Computed values

orthorhombic Au1 Ga1 Y2 (Amm2); PET-OMAD-S (machine-learned potential) (remark: doubtful: the cell and its end members may not have kept one structure); ΔH_mix relative to YGa (Cmcm) and YAu (Cmcm) 21.15 meV atom⁻¹
monoclinic Au3 Ga1 Y4 (Cm); DFT (r2SCAN) (remark: doubtful: the cell and its end members may not have kept one structure); ΔH_mix relative to YGa (Cmcm) and YAu (Cmcm) 26.03 meV atom⁻¹